LuScTi2O7 (space group C2/m) was studied in SevenNet-l3i5 (machine-learned potential), where its formation energy equals -3.35 eV per atom.
Within TPSS, Ta2Nb2MoRuN6 (space group P-6) (remark: doubtful: it includes the strain energy of another functional's geometry) is found to have a formation energy of -0.58 eV per atom.
Within DFT-PBEsol, tetranickel nitride (Ni4N) (space group P-43m) is found to have a formation energy of 0.17 eV per atom.
Within DFT-PBEsol, Nb2MoCN2 (space group P-6m2) is found to have a formation energy of -0.79 eV per atom.
Sr2HfZrO6 (space group P4/mmm) was studied in SevenNet-l3i5+D3(BJ) (machine-learned potential), where its formation energy equals -3.36 eV per atom.
Zr2BiNaO6 (space group Fm-3m) was studied in MACE-MPA-0 (machine-learned potential), where its formation energy equals -2.50 eV per atom.
Within DFT-PBE, WSi3O8 (space group C2) is found to have a formation energy of -2.43 eV per atom.
HfTi4V2N7 (space group R3m) was studied in DFT-PBEsol, where its formation energy equals -1.72 eV per atom.
Pb2Sn2S3Se (space group R3m) was studied in PET-MAD-S 1.6 (machine-learned potential), where its formation energy equals -0.56 eV per atom.
ordered Ge0.5Si0.5S2 (space group I-4) was studied in SevenNet-l3i5 (machine-learned potential), where its formation energy equals -0.48 eV per atom.
MoTa5C6 (space group C2/m) was studied in revPBE (remark: doubtful: it includes the strain energy of another functional's geometry), where its formation energy equals -0.54 eV per atom.
Sb6TeSe5 (space group P3m1) was studied in DFT-PBEsol (remark: doubtful: it includes the strain energy of another functional's geometry), where its formation energy equals -0.20 eV per atom.
zirconium silicate (ZrSiO4) (space group Cmmm) was studied in DFT (r2SCAN), where its formation energy equals -3.12 eV per atom. Experimentally, ZrSiO4 (zircon, I41/amd) has a formation enthalpy of -486 kcal/mol (298 K).
CrTaNbC3 (space group I4mm) was studied in SevenNet-l3i5 (machine-learned potential), where its formation energy equals -0.27 eV per atom.
Within DFT (r2SCAN), ordered Sr0.5Ca0.5 (space group Pmma) is found to have a formation energy of 0.02 eV per atom.
Within DFT-PBEsol, VLiCl4 (space group I4_1md) is found to have a formation energy of -1.43 eV per atom.
SrAl2TiO6 (space group P4/mmm) was studied in DFT-PBE, where its formation energy equals -2.70 eV per atom.
In2Sc5N7 (space group C2/m) (C2/m order with 38% unlike pairs) was studied in PET-OMat-S (machine-learned potential), where its formation energy equals -1.31 eV per atom.
Within DFT (r2SCAN), NaHTi2O5 (space group Cm) (remark: doubtful: it includes the strain energy of another functional's geometry) is found to have a formation energy of -2.62 eV per atom.
Within PET-MAD-S 1.6+D3(BJ) (machine-learned potential), a sheet of CuInTe2 is found to have a formation energy of -0.10 eV per atom.
Within PET-OMat-S (machine-learned potential), In2Ni3Pd3Sb2 (space group Pmm2) is found to have a formation energy of -0.22 eV per atom.
TiSi3C4 (space group Cm) was studied in DFT-PBEsol, where its formation energy equals 0.32 eV per atom.
Within DFT (LDA), ordered PdSi0.25Ge0.75 (space group Pm) is found to have a formation energy of -0.51 eV per atom.
Within DFT-PBEsol, ordered CrS0.5Se0.5 (space group P3m1) (remark: doubtful) is found to have a formation energy of -0.12 eV per atom.
Within rev-vdW-DF2, GaAgSeTe (space group Cm) is found to have a formation energy of -0.11 eV per atom.
Within DFT-PBEsol, rutile niobium dioxide (remark: doubtful: it includes the strain energy of another functional's geometry) is found to have a formation energy of -2.61 eV per atom. When it is measured, the formation enthalpy is -797 kJ/mol (rutile type).
Within MACE-MPA-0 (machine-learned potential), BiKTe2 (space group R-3m) is found to have a formation energy of -0.65 eV per atom.
AuI (space group P63mc) was studied in DFT (r2SCAN), where its formation energy equals -0.03 eV per atom. In the lab, AuI (P42/ncm) shows a formation enthalpy of 0.84 kJ/mol (298 K).
Within DFT (LDA), ZrTi2N3 (space group C2/m) (C2/m order) is found to have a formation energy of -2.21 eV per atom.
ordered Hf0.5Zr0.5F4 (space group P2) was studied in PET-MAD-S 1.6+D3(BJ) (machine-learned potential), where its formation energy equals -4.01 eV per atom.
Bi2HgO6 (space group P4_2/mnm) was studied in SevenNet-l3i5 (machine-learned potential), where its formation energy equals -0.63 eV per atom.
ordered AlP0.5As0.5 (space group R3m) was studied in WC, where its formation energy equals -0.53 eV per atom.